Simulation summary

Crystal, Space group, Case, Method, Barrier to splitting adsorbed NH3 in RPBE [eV], Barrier to splitting gaseous NH3 in RPBE [eV], Energy of NH3's fragments side by side in RPBE [eV], Transition-state energy for splitting NH3 in RPBE [eV], Adsorption energy of whole NH3 in RPBE [eV]
CsCl-type MgAu, -, (110) surface, RPBE, 1.48, 1.00, -0.09, 1.00, -0.48
EuCu, Pm-3m, (110) surface, RPBE, 0.98, 0.53, -0.41, 0.53, -0.45